First-principles data

Si on Ga's site with added H near the interface of Si3N4 on the polar faces of GaN (Ga-face GaN(0001)/Si3N4, interface no. 1, 0.8 Å on the GaN side) was studied in HISS (remark: one site in one model; a metastable level in HSE06; the same calculation in HSE06 missed its lab check), where its Et − Ev (+1/0), GaN equals 1.92 eV. Within r²SCAN, a Ga vacancy near the interface of SiO2 on the polar faces of GaN (5.9 Å into the GaN from interface 1, the Ga face, (0001), of GaN against SiO2, at a site bonded to 4 N) (remark: one site in one model; the same calculation in HSE06 missed its lab check) is found to have an Et − Ev (0/-1), GaN of 0.87 eV. S on N's site with added H near the interface of Al2O3 on GaN(0001) (Ga-face GaN(0001)/Al2O3, interface no. 1, 4.1 Å on the GaN side) was studied in HISS (remark: one site in one model; its depth differs with its charge; the same calculation in HSE06 missed its lab check), where its Et − Ev (+2/0), GaN equals 3.32 eV. interstitial O near the interface of HfO2 on GaN(0001) (5.4 Å into the GaN from interface 2, the N face, (000-1), of GaN against HfO2, bonded to 4 Ga at charge +2, bonded to 2 Ga + 1 N at charge 0) was studied in HISS (remark: one site in one model; includes a wider rearrangement of the stack; the defect moves or rebonds away from this site; the same calculation in HSE06 missed its lab check), where its Et − Ev (+2/0), GaN equals 1.84 eV.